Relaxed structures from a DFT study of the aqueous cleavage of the Si-N bond of Si(NH2)(OH)2-NH2 (a cluster model of silicon nitride) by HO2⁻ (keeping its O-O bond); 3 further explicit waters

They can include metastable forms and fragments. Learned potentials proposed many of the starting structures.

The reactants' complex (13 H, 2 N, 7 O and 1 Si atoms, charge -1, singlet), relaxed in B3LYP-D4 in a continuum of water:
23
pbc="F F F"
N 1.808 -1.99 0.458
Si 0.465 -0.956 0.206
O 0.454 0.269 1.226
O 0.177 -0.707 -1.343
N -1.077 -1.942 0.718
O -2.833 0.045 -0.613
O -2.169 0.16 -1.895
O 2.02 2.288 0.583
O 1.443 1.568 -2.117
O -1.589 1.867 0.894
H 1.976 -2.785 -0.153
H 2.155 -2.17 1.398
H -2.459 0.814 -0.091
H 1.463 1.497 0.872
H -1.123 -2.865 0.273
H -1.152 -2.09 1.73
H -1.223 -0.205 -1.697
H 2.929 2.062 0.83
H -1.915 -1.417 0.411
H 1.714 1.923 -1.243
H 0.976 0.721 -1.881
H -0.772 1.281 1.039
H -1.268 2.633 0.394

The products' complex (13 H, 2 N, 7 O and 1 Si atoms, charge -1, singlet), relaxed in B3LYP-D4 in a continuum of water:
23
pbc="F F F"
N 1.52 -1.42 -0.67
Si 0.033 -0.521 -0.676
O -0.605 -0.413 0.771
O -0.95 -1.068 -1.872
N -3.465 -0.062 -1.862
O 0.431 1.017 -1.319
O 1.28 1.789 -0.422
O 1.05 -0.799 2.856
O -0.703 2.125 1.409
O 3.352 -0.367 1.166
H 1.971 -1.536 -1.58
H 1.461 -2.342 -0.233
H -3.456 0.958 -1.948
H -1.895 -0.698 -1.881
H -3.94 -0.276 -0.982
H -4.065 -0.413 -2.612
H 0.629 2.091 0.269
H 1.92 -0.644 2.436
H 0.413 -0.679 2.097
H -0.75 1.126 1.259
H -0.357 2.232 2.308
H 3.395 0.592 1.031
H 2.729 -0.69 0.453

An intermediate (13 H, 2 N, 7 O and 1 Si atoms, charge -1, singlet), relaxed in B3LYP-D4 in a continuum of water:
23
pbc="F F F"
N -0.925 -0.945 1.215
Si -0.115 0.801 0.569
O -1.474 1.519 1.283
O -0.269 0.318 -0.973
N 1.271 0.432 1.577
O 0.672 2.386 0.139
O 0.262 2.792 -1.206
O -2.654 -0.467 -1.751
O 2.71 -1.664 0.273
O 0.944 -1.78 -1.904
H -1.072 -1.006 2.226
H -1.837 -1.087 0.773
H -1.439 2.485 1.232
H 0.472 -0.948 -1.559
H 1.106 -0.022 2.475
H 1.945 1.185 1.708
H -0.345 -1.745 0.946
H -3.268 0.232 -1.484
H -1.749 -0.144 -1.442
H 2.17 -1.788 -0.541
H 2.245 -0.921 0.738
H 1.339 -1.517 -2.747
H 0.01 1.883 -1.547

An intermediate (13 H, 2 N, 7 O and 1 Si atoms, charge -1, singlet), relaxed in B3LYP-D4 in a continuum of water:
23
pbc="F F F"
N 0.077 -1.057 -1.786
Si -0.54 0.248 -0.79
O -2.173 0.677 -0.936
O 0.3 0.938 0.415
N -1.222 -1.18 0.486
O 0.027 1.431 -2.053
O 0.401 2.694 -1.417
O -1.069 1.651 2.548
O 2.049 -0.407 1.783
O 2.34 -2.132 -0.414
H -0.476 -1.911 -1.857
H 0.402 -0.797 -2.716
H -2.301 1.385 -1.583
H -0.565 1.389 1.715
H -1.901 -1.832 0.081
H -0.454 -1.741 0.864
H 0.565 2.334 -0.495
H -1.882 2.064 2.223
H -1.679 -0.736 1.286
H 2.803 0.184 1.924
H 1.376 0.141 1.254
H 1.578 -1.763 -0.931
H 2.344 -1.579 0.4

An intermediate (13 H, 2 N, 7 O and 1 Si atoms, charge -1, singlet), relaxed in B3LYP-D4 in a continuum of water:
23
pbc="F F F"
N 0.488 1.1 0.912
Si -0.954 0.119 0.669
O -0.773 -0.78 2.165
O -2.445 0.838 1.094
N -0.889 -1.388 -0.241
O -1.207 0.913 -1.002
O -1.49 2.334 -0.894
O 1.617 -2.474 -0.707
O 0.986 0.86 -2.646
O 2.692 0.086 -0.491
H 0.479 2.014 0.461
H 0.809 1.21 1.873
H -0.65 -0.233 2.952
H -2.703 0.694 2.014
H -1.314 -1.378 -1.167
H -1.248 -2.194 0.27
H -2.175 2.333 -0.194
H 1.792 -3.049 0.053
H 0.714 -2.069 -0.522
H 0.175 0.884 -2.08
H 1.69 0.612 -2.009
H 1.934 0.439 0.059
H 2.474 -0.87 -0.569
